{"compound": "wurtzite GaN with Be on 4.17% of the cation sites and O on 4.17% of the anion sites", "system": "stress-free, one quasi-random Ga46Be2N46O2 cell", "method": "PBEsol", "remark": "the same calculation in r2SCAN+rVV10 missed its lab check", "optical permittivity perpendicular to c": 5.73, "optical permittivity along c": 5.91}
{"compound": "Kr + Sb system (two neutral atoms in free space)", "system": "b = 0 trajectory on the lowest electronic state found, as a function of relative translational energy", "method": "scalar-relativistic r2SCAN", "remark": "not checked against measurements", "distance of closest approach (at 1000 eV) [Å]": 0.685, "distance of closest approach (at 3000 eV) [Å]": 0.4809}
{"compound": "the reaction Ru(MeCp)2* → Ru(MeCp)* + (MeCp)* on Ru(0001)", "method": "rev-vdW-DF2", "remark": "this method missed its lab check; the saddle is mainly another motion than the bond's breaking", "activation barrier from the adsorbed reactant [eV]": 1.23, "energy of the transition state relative to the gas-phase reactant [eV]": -0.07}
{"compound": "a-In–Ga–Zn–O with cation ratio In:Ga:Zn = 3:2:1", "system": "O atom (bonded to 3 In; 3.18 Å from the defect) at an O vacancy holding two H (charge +2; as one H on metal and a hydroxyl; the missing O was bonded to 2 In, 1 Ga and 1 Zn; nearest metals Ga at 1.9 Å, Zn at 2.4 Å, In at 2.7 Å, In at 3.0 Å and In at 3.7 Å)", "method": "HSE06 on r2SCAN geometries", "remark": "such values missed their lab check; a learned potential made the glass", "quadrupole coupling C_Q of ¹⁷O [MHz]": 6.07}
{"compound": "SrCdGe", "space_group": "Pnma", "system": "r2SCAN-relaxed structure, b < a < c", "method": "PBEsol", "mean Fermi velocity [×10⁵ m/s]": 4.04}
{"compound": "reaction IrHF₃(g) + e⁻ → IrF₃⁺(g) + H⁻(g) + e⁻", "method": "r2SCAN-D4//ωB97X-D3(BJ)", "remark": "not checked against measurements; includes a large, rough spin-orbit shift; a ground state's spin is unsure", "thermochemical threshold energy at 0 K [eV]": 12.50}
{"compound": "amorphous ternary oxide containing indium and gallium in a mole ratio of 1 to 1", "system": "O atom (bonded to 2 In and 1 Ga; 3.06 Å from the defect) at interstitial H (charge -1; as a hydroxyl; nearest metals Ga at 2.4 Å, In at 2.6 Å, In at 2.7 Å, Ga at 2.8 Å and Ga at 2.9 Å)", "method": "r2SCAN", "remark": "such values missed their lab check; a learned potential made the glass; the structure isn't a minimum in HSE06; metals trap two of the electrons, and in HSE06 such forms are almost never as stable as charge +1; includes a lasting rearrangement of the glass", "quadrupole coupling C_Q of ¹⁷O [MHz]": 5.07, "field-gradient asymmetry η": 0.31}
{"compound": "gaseous MoF4Cl2", "system": "name: dichlorotetrafluoromolybdenum", "method": "binary-encounter-Bethe (BEB) theory on Hartree-Fock orbitals with an ωB97M-V threshold", "remark": "not checked against measurements; Hartree-Fock's electronic state may differ from DFT's", "total electron-impact ionization cross section at 15 eV [Å²]": 0.620, "total electron-impact ionization cross section at 20 eV [Å²]": 2.44, "total electron-impact ionization cross section at 30 eV [Å²]": 6.39, "total electron-impact ionization cross section at 50 eV [Å²]": 10.4, "total electron-impact ionization cross section at 70 eV [Å²]": 11.9, "total electron-impact ionization cross section at 100 eV [Å²]": 12.4}
{"compound": "2H-MoSe2", "space_group": "P63/mmc", "system": "interstitial Ru", "method": "r2SCAN+rVV10", "remark": "this charge state isn't settled", "Bader charge of the Ru atom (defect charge +1) [e]": 0.36, "Bader charge of the Ru atom (defect charge 0) [e]": 0.23}
{"compound": "slab model of the orthorhombic Pca21 Hf₀.₅Zr₀.₅O₂ (001) surface (free-standing, 5 cation layers)", "system": "adsorbate-free, polar axis c, Hf and Zr ordered in alternate layers, +/− faces defined by the as-cleaved polarization", "method": "r2SCAN+rVV10", "remark": "not checked against measurements; the film left that phase as it relaxed, and what it became depends on the search", "mean cation Bader charge in cation layer 1 (counted from the polarization's positive face) [e]": 2.60, "mean cation Bader charge in cation layer 2 (counted from the polarization's positive face) [e]": 2.66, "mean cation Bader charge in cation layer 3 (counted from the polarization's positive face) [e]": 2.66, "mean cation Bader charge in cation layer 4 (counted from the polarization's positive face) [e]": 2.64, "mean cation Bader charge in cation layer 5 (counted from the polarization's positive face) [e]": 2.59}
{"compound": "Si", "space_group": "Fd3̄m", "system": "recoil event initiated on the silicon sublattice, PKA coordinated by 4 Si, 144-atom supercell, 0 K, recoil direction [-0.6 1 -0.49], 18° from the direction to a bonded neighbor, impact parameter 0.7 Å with the Si atom 2.2 Å ahead", "method": "r2SCAN molecular dynamics", "remark": "not checked against measurements; may be too low, as the damage wasn't relaxed", "threshold displacement energy (for any lasting damage) [eV]": 13.7, "threshold displacement energy (for a Frenkel pair, not necessarily of the struck atom) [eV]": 13.7}
{"compound": "reaction of the Cl⁻ anion with Ti(OH)₃–OTi(OH)₃ (model compound for TiO₂) that cleaves the Ti–O linkage in water", "system": "microsolvated by 3 extra waters, 1 mol/L etchant, metal binds the entering ligand first", "method": "LC-ωPBE-D3(BJ)/SMD//B3LYP-D4", "remark": "this method missed its lab check; the change with temperature is unreliable; the metal has fewer neighbors than in many solids, so may react far more easily than its film; the metal may hold too few waters; ωB97M-V's barriers on metals are below measured ones; forms with a further bridge, which can be much lower, were left out", "log10 of the Eyring rate per bond in s⁻¹ (80 °C, 1 mol/L of etchant)": 2.8}